compound  space group  system  method  remark  result
ordered Hf0.5Zr0.5O2  Pc, monoclinic  Au(Hf), N↑ − N↓ equivalent to 1 μB at q = -2 and 0 μB at q = -3  DD-r²SCAN  it has rearranged away from the named sites; one vibration describes it poorly; such barriers missed their lab check, and real ones can be far lower  classical electron capture barrier at charge -2 from the configuration coordinate diagram 0.80 eV; ΔEb for e⁻ capture (Marcus), initial charge state -2 0.15 eV
tetragonal PbTiO3 with Ba replacing Pb at a head-to-tail 90° (101) domain wall  -  DW area 89 Å² per defect, defect charge state 0, frac. coords. (0, 0, 0) in the nonpolar parent cell  r²SCAN on r²SCAN+rVV10 geometries  not checked against measurements; a lower bound  overall DW propagation barrier across the defect site (easier direction) 0.128 eV; Ea for domain-wall motion past the defect (overall, hard direction) 0.128 eV; intrinsic domain-wall motion barrier (no defect) for the same wall area 0.047 eV
gas-phase dissociative ionization e⁻ + SnH3(OSiMe3) → SnH2(OSiMe3) + H⁺ + 2 e⁻  -  -  CCSD(T)//ωB97X-D3(BJ)  not checked against measurements  thermochemical threshold Eth(0 K) 16.78 eV
elementary step cyclo[C(CH2CH)CHCHCHCH]* + O* -> cyclo[C(CH2C)CHCHCHCH]* + OH* on the Ir(100) surface  -  -  harmonic transition-state theory on optB88-vdW//rev-vdW-DF2  the same calculation in rev-vdW-DF2 missed its lab check on barriers; a lower minimum lies just before the saddle  200 °C forward rate constant per site at unit coverages, log10(k/s⁻¹) 8.6; 300 °C forward rate constant per site at unit coverages, log10(k/s⁻¹) 9.4; 400 °C forward rate constant per site at unit coverages, log10(k/s⁻¹) 9.9
dissociation Si2H6* → SiH3SiH2* + H* on the mixed Ru/Si-terminated RuSi(110) surface (CsCl structure) precovered with 6.2 CO per nm²  -  surface cell area 0.97 nm²  harmonic transition-state theory on r²SCAN+rVV10//rev-vdW-DF2  the same calculation in rev-vdW-DF2 missed its lab check on clean surfaces' barriers; the saddle has no imaginary mode on a rigid slab; any barrier to entering the layer is left out  log10 of the unblocked reaction probability per gas-surface encounter at 300 °C (no blocking by the layer) -0.1
monoclinic HfO2(001) between TaN(001) electrodes  -  Al on Hf's site (3.2 Å into the monoclinic HfO2(001) from the electrode's outer plane; nearest its centre are Al at 0.0 Å, O at 1.8 Å and O at 1.8 Å) in a stack  PBEsol on r²SCAN geometries  atoms' shifts narrowly missed their lab check; one small model of the interface; the stack has a lower, rebuilt form; includes a wider rearrangement of the stack; atoms move off their sites  defect-induced initial-state ΔEB(O 1s) for one atom at a distance of 3.5 Å from the defect center 0.20 eV; defect-induced initial-state ΔEB(Ta 4f) for one atom at a distance of 3.6 Å from the defect center -0.07 eV; defect-induced initial-state ΔEB(N 1s) for one atom at a distance of 3.7 Å from the defect center 0.03 eV; defect-induced initial-state ΔEB(O 1s) for one atom at a distance of 3.7 Å from the defect center -0.40 eV
zinc-blende silicon carbide  -  P(Si)-V(C) associate, 3C polytype, charge +2, spin 1/2, about C3v symmetry, nucleus: P with 3 C at 1.82 Å, part of the defect and with the most spin  PBEsol on HSE06 geometries  -  net spin within the atom's Voronoi cell 0.300 electrons
a-Si3N4 with coverages of 4.3 nm⁻² for F and 4.3 nm⁻² for NH  -  etch step (*N)2(*NH)SiF + CHF3(g) → (*N)2SiF2 + *NH(CHF2) (CHF3 breaking the Si-N back bond (to *NH)), attack on the 1.69 Å bond of the Si with pre-reaction bonds to F (1.59 Å) and N (1.69, 1.80, 1.84 Å), in a cell of 1.16 nm²  rev-vdW-DF2//r²SCAN+rVV10  not checked against measurements; one patch of a glass that a learned potential made; one site of one small amorphous model; the surface is metastable, as it has a lower form  reactant adsorption energy (negative if bound) -0.30 eV
Si(111), with one OH on each top Si atom  -  ordered monolayer of the aminosilane C10H17NSi (O-H* + R-SiMe2(NMe2) → O-SiMe2R* + HNMe2, R = phenyl)  rev-vdW-DF2  not checked against measurements; a small difference, which magnifies errors  ΔE per added molecule (2.23 → 2.61 molecules/nm², ΔE < 0 favorable) -0.5 eV
interstitial Rh in PSG, P/Si = 0.125  -  charge state q = +1, lowest-energy site per supercell, averaged over supercells  DFT (r2SCAN)  the glass is a bond-switching model  Bader charge of Rh 0.76 e; total magnetic moment 2 Bohr magnetons
alpha-quartz SiO2  P3221  Ga on Si's site next to interstitial K, in its lowest form at each charge  hybrid DFT (HSE06)  the supercell may bias an open shell's anisotropy; depends on the cell's size; not checked against measurements  hydrostatic strain-induced shift in formation energy for charge state q = +1 at ΔV/V = -1.5%, with EF at the valence band maximum 127 meV; hydrostatic strain-induced shift in formation energy for charge state q = +1 at ΔV/V = +1.5%, with EF at the valence band maximum -110 meV; E_form(ε_biax = -2%) − E_form(ε_biax = 0), (001) plane, q = +1, EF = EV 386 meV; E_form(ε_biax = +2%) − E_form(ε_biax = 0), (001) plane, q = +1, EF = EV -287 meV; strain-induced shift in formation energy for the lowest-energy defect orientation, uniaxial stress along [100], -1% strain, q = +1, EF = E_VBM 34 meV; strain-induced shift in formation energy for the lowest-energy defect orientation, uniaxial stress along [100], +1% strain, q = +1, EF = E_VBM -98 meV
inverse spinel zinc orthostannate  P4122, tetragonal  Cu(i)  hybrid DFT (HSE06)  -  shortest Cu–O separation, defect charge +2 1.93 angstrom; shortest Cu–O separation, defect charge +1 1.81 angstrom
oxidative addition IrCl(CO)2(g) + CH4(g) → IrH(CH3)Cl(CO)2(g)  -  -  transition-state theory with Eckart tunneling on PBE0-D3(BJ)//ωB97X-D3(BJ)  the same calculation in ωB97M-V missed its lab check on rates; may be far slower at low pressure  log10 rate constant (cm3 molecule-1 s-1, 100 °C, high-P limit) -18.0; log10 rate constant (cm3 molecule-1 s-1, 200 °C, high-P limit) -16.9; log10 rate constant (cm3 molecule-1 s-1, 300 °C, high-P limit) -16.1; log10 rate constant (cm3 molecule-1 s-1, 400 °C, high-P limit) -15.5
bare monoclinic ZrO2(001) substrate  -  ordered monolayer of the amine C10H6F17N (R-NH2 → RNH2*, R = 1H,1H,2H,2H-perfluorodecyl)  r²SCAN+rVV10 on rev-vdW-DF2 geometries  this kind of calculation missed its lab check; at one density or more, includes a rearrangement of the surface  most stable coverage by energy per molecule (among 1.86, 2.48 and 3.73) 2.48 molecules/nm²
the gas-phase abstraction Rh(Me-amd)(CO)2 + O → Rh(CH3NC(CH2)NCH3)(CO)2 + OH  -  Me-amd: N,N'-dimethylacetamidinate  r²SCAN-D4//ωB97X-D3(BJ)  the same calculation in ωB97M-V missed its lab check on activation energies; the saddle lies below the separated products  activation enthalpy at 298 K relative to the separated reactants on the triplet surface -79.1 kJ mol⁻¹
gas-phase reaction LaCp2(iPr) → LaCp2 + iPr  -  -  a collision-limit estimate on CCSD(T)//PBE0-D3(BJ)  not checked against measurements; a large T1 diagnostic  log₁₀ of the upper-bound high-pressure-limit rate coefficient in s⁻¹ at 200 °C -6.2; log₁₀ of the upper-bound high-pressure-limit rate coefficient in s⁻¹ at 300 °C -1.5; log₁₀ of the upper-bound high-pressure-limit rate coefficient in s⁻¹ at 400 °C 1.9
monolayer MoS2, with one top S in 16 missing  -  etch step SF4(g) → F (on 3 Mo) + SF3 (near the surface, with no covalent bond to it) (SF4 breaking its S-F bond), 1.40 nm² cell  HSE06-D3(BJ)//r²SCAN+rVV10  not checked against measurements; its electronic state is in doubt; the path was followed in a higher electronic state  Ea (reverse) 0.93 eV
HfF4 (100)  -  ligand transfer F* + Al(CH3)3 → CH3* + AlF(CH3)2, which hands CH3 to a top Hf atom (originally bonded to 6 F; already with 2 CH3 in place of as many F), 1.52 nm² surface cell  ωB97M-V//r²SCAN+rVV10  not checked against measurements; the ligand ends on another atom; the product has a lower form  ΔEr from isolated reactants to desorbed products 1.36 eV
o-hafnium oxide  Pca21, orthorhombic  Ta(Hf)-H(i) associate, charge -1, spin 1/2, about C1 symmetry, nucleus: O with 3 Hf at 2.08 to 2.45 Å, 1 H at 2.09 Å and 1 Ta at 2.20 Å, 2.2 Å from the atom with the most spin  r²SCAN on HSE06 geometries  the electron may be partly the host's own; in a test radical the isotropic part was over 25% off the all-electron value  isotropic hyperfine parameter a for ¹⁷O -3.94 MHz; ¹⁷O anisotropic hfi parameter (A∥ − a)/2 -4.31 MHz
a Ga dangling bond (backed by two As and one O) with Ge in place of the Ga near the interface of Al2O3 on cation-terminated In0.5Ga0.5As(001)  -  0.3 Å into the In0.5Ga0.5As from interface 2, the lower cation-terminated (001) face of In0.5Ga0.5As against Al2O3  HISS  one site in one model; shallow levels aren't counted; the defect moves or rebonds away from this site  equilibrium trap charge state with the Fermi level at Ev of In0.5Ga0.5As 2 e; favored charge state under n-type-limit conditions, EF = EC of In0.5Ga0.5As 0.00 e
ruthenium (0001) bearing a complete H adlayer in the fcc positions  -  N atom (bonded to 2 H and C, and to Ru of the surface; donating an H bond to O) of intact adsorbed (3-aminopropyl)triethoxysilane, adsorbed at a surface density of 0.63 × 10¹⁴ per cm²  RPBE ΔSCF on r²SCAN+rVV10 geometries  its lab check passed, but had no case like this; at best metastable, as a reacted form is lower  N 1s core-level binding energy relative to EF (calibrated against one experimental peak) 399.15 eV
alpha-alumina  R-3c, rhombohedral  Ge(Al)-Y(Al) associate, lowest-energy configuration for each charge state  DD-r²SCAN  its two charges lie on unlike sites or axes; not checked against measurements  transition level (+/-) above Ev 7.09 eV; shift per unit pressure of the (+1/-1) defect level measured from the valence band edge, ET − EV 33 meV/GPa; d[EC − ε(+1/-1)]/dP 18 meV/GPa
MgO  Fm-3m  Na on Mg's site next to a vacancy of Mg, charge 0, spin 3/2, about Cs symmetry, nucleus: O with 6 Mg at 2.09 to 2.16 Å, 2.77 Å from the atom with the most spin  r²SCAN on HSE06 geometries  in a test radical the isotropic part was over 25% off the all-electron value  isotropic hyperfine parameter a for ¹⁷O -4.53 MHz; ¹⁷O anisotropic hfi parameter (A∥ − a)/2 -4.88 MHz
5-layer stack of H-MoTe2 in AbA BcB AbA CaC AbA stacking  -  stacking listed bottom to top, anions in uppercase  r²SCAN+rVV10  not checked against measurements  zone-center VBM energy with the top-side vacuum level set to zero -4.973 eV; wavefunction weight on layer 1 from the bottom at the valence band edge Ev 12 %; wavefunction weight on layer 2 from the bottom at the valence band edge Ev 48 %; wavefunction weight on layer 3 from the bottom at the valence band edge Ev 33 %; wavefunction weight on layer 4 from the bottom at the valence band edge Ev 7 %; wavefunction weight on layer 5 from the bottom at the valence band edge Ev 1 %